Calculated properties

## Pd6Al5 (space group Immm), (001) surface, 19.3 Å film
PBEsol results
surface energy: 1.4 J/m²

## 2H-NbTe2 (space group P63/mmc), neutral tellurium self-interstitial, periodic cell with 24 atoms
rVV10 results
density of states within about 0.4 eV of the Fermi level: 0.521 states/eV per atom

## SnGe4SiN8 (space group I-4), neutral antisite silicon on the germanium sublattice, 28-atom supercell, referenced to the pure elements
PBEsol results
formation energy: -2.3 eV

## Hf3ZrRh2 (space group P4mm)
PBEsol+DMFT results
largest lasting moment of a d shell in the paramagnet: 0.082 μB
largest instantaneous moment of a d shell: 1.224 μB

## strontium ruthenium oxide SrRuO3 (space group R-3c), neutral oxygen vacancy, periodic cell with 30 atoms
PBEsol results
remark: doubtful
density of states within about 0.4 eV of the Fermi level: 0.652 states/eV per atom
spin polarisation near the Fermi level: -1.84 %
net spin moment of the cell: 2.843 μB
largest spin moment on one atom: 0.755 μB

## magnesium cadmium zinc telluride MgCdZn4Te6 (space group P3m1), silver incorporated on the zinc sublattice (site 4 of 4), sublattice concentration 1/12
HSE06 results
calculated widest gap near the Fermi level: 1.752 eV
calculated gap between filled and empty levels: 0.000 eV

## TaHf2S4TeSe (space group Cm)
r²SCAN+rVV10 results
calculated band gap: 0.0 eV

## Sb3Se4 (space group C2/m), sheet, 1 layer
r²SCAN+D3(BJ) results
remark: doubtful: the cells may differ in a second way, such as a distortion that only some of them made, so their differences needn't come from the stated change
density of states within about 0.2 eV of the Fermi level: 0.192 states/eV per atom

## CuSbTe (space group Pnma), (110) facet, 8.2 Å slab
HSEsol results
remark: doubtful: it includes the strain energy of another functional's geometry
surface energy: 0.5 J/m²

## lithium calcium iodide Li2CaI4 (space group C2/m), (110) facet, 17.3 Å slab
r²SCAN results
ionization potential: 6.8 eV

## magnesium cadmium zinc sulfide MgCd2ZnS4 (space group R3m), (11-20) facet, 6.0 Å slab
GAM results
ionization potential: 6.1 eV

## cadmium mercury zinc telluride Cd3Hg2ZnTe6 (space group Pm), neutral antisite cadmium on the tellurium sublattice (site 1 of 6), 24-atom supercell, referenced to the pure elements
PET-OMAD-S (machine-learned potential) results
formation energy: 2.0 eV

## MgPb3S2Se2 (space group R-3m)
PET-OMat-S (machine-learned potential) results
formation energy: -0.7 eV per atom

## MoAs2 (space group C2/m), Se substituting for Mo, 1 in 12
LDA results
density of states within about 0.4 eV of the Fermi level: 0.429 states/eV per atom

## Ta5Nb3C2N2 (space group P3m1)
PBEsol+DMFT results
largest lasting moment of a d shell in the paramagnet: 0.050 μB
largest instantaneous moment of a d shell: 1.689 μB

## CrZrCN (space group R3m), neutral zirconium vacancy, 28-atom supercell, referenced to the pure elements
PET-OMat-S (machine-learned potential) results
remark: not the ground state
formation energy: 5.2 eV

## V-Ni-Ga compound VNiGa2 (space group P4/mmm), (110) facet, 5.7 Å slab
r²SCAN results
remark: doubtful
surface energy: 1.4 J/m²

## PdAu4Ag3, (100) film, about 10 Å thick ({110} on the underlying tetragonal axes), with Cu for the outermost Ag
r²SCAN results
work function: 4.9 eV

## rock-salt SnSe (space group Fm-3m), Y substituting for Sn, 1 in 16
HSE06 results
remark: doubtful
substitution energy: -3.4 eV

## β-CoAl
HSE12 results
density of states within about 0.4 eV of the Fermi level: 0.203 states/eV per atom

## Ti-Ir compound TiIr, (010) slab, approximately 8 Å in thickness, {110}-oriented in the parent tetragonal frame, platinum in place of the outermost iridium
HSE06 results
work function: 4.4 eV

## Pd-Ag-Cu compound Pd4Ag3Cu (space group C2/m)
r²SCAN results
lattice constant a: 5.565 Å
lattice constant b: 5.565 Å
lattice constant c: 8.395 Å

## cesium tin zinc telluride Cs2SnZn2Te4 (space group P-1), neutral tin self-interstitial, 27-atom supercell, referenced to the pure elements
PBEsol results
formation energy: 1.8 eV

## zirconium nickel silicide ZrNi2Si2 (space group I4/mmm), indium incorporated on the silicon sublattice, sublattice concentration 1/10
PBEsol results
density of states within about 0.4 eV of the Fermi level: 0.631 states/eV per atom